Simulation summary

At the RPBE level, grain boundary diffusion of Ta in bcc Mo along the Σ3(111)[1-10] symmetric tilt boundary (remark: the same calculation in r2SCAN missed its lab check) shows an activation energy including any defect formation (along [1-10]) of 2.16 eV, an activation energy including any defect formation (along [11-2]) of 2.16 eV, an activation energy in the easiest direction minus the bulk's of -1.86 eV and an activation energy in the easiest direction minus the bulk's, plus the segregation energy of -1.84 eV.
According to DFT-PBEsol, grain-boundary diffusion of Ti along the Σ11 (113)[1-10] symmetric tilt boundary of fcc Cu (remark: the same calculation in r2SCAN missed its lab check) has an activation energy including any defect formation (along [1-10]) of 1.46 eV, an activation energy including any defect formation (along [33-2]) of 1.82 eV, an activation energy in the easiest direction minus the bulk's of -0.51 eV and an activation energy in the easiest direction minus the bulk's, plus the segregation energy of -0.69 eV.
According to DFT-r2SCAN, Pd diffusion along the Rh(111)/Ti-terminated TiN(111) coincidence interface (commensurate 16:13 interface supercell, rotated 13.9°, TiN strained -0.4%/-0.4%) (remark: this method missed its lab check; an idealized interface; metastable, as the host can rebuild around the defect) has an activation energy including any defect formation (along [-101]) of 3.14 eV, an activation energy including any defect formation (along [1-21]) of 3.14 eV, an activation energy in the easiest direction minus the bulk's of -0.42 eV and an activation energy in the easiest direction minus the bulk's, plus the segregation energy of -0.59 eV.
At the DFT-PBEsol level, P diffusion along the (11-21)[1-100] symmetric tilt grain boundary in hcp Ru (remark: the same calculation in r2SCAN missed its lab check) shows an activation energy including any defect formation (along [1-100]) of 3.20 eV, an activation energy including any defect formation (along [11-2-6]) of 3.35 eV, an activation energy in the easiest direction minus the bulk's of -0.76 eV and an activation energy in the easiest direction minus the bulk's, plus the segregation energy of -1.91 eV.
According to DFT-r2SCAN, P diffusion in bulk Ir (remark: this method missed its lab check) has an activation energy including any defect formation of 2.13 eV.
At the DFT-r2SCAN level, N diffusion along the Σ9 (221)[1-10] symmetric tilt grain boundary in fcc Rh (remark: this method missed its lab check) shows an activation energy including any defect formation (along [1-10]) of 0.67 eV, an activation energy including any defect formation (along [11-4]) of 1.54 eV, an activation energy in the easiest direction minus the bulk's of -0.56 eV and an activation energy in the easiest direction minus the bulk's, plus the segregation energy of -1.65 eV.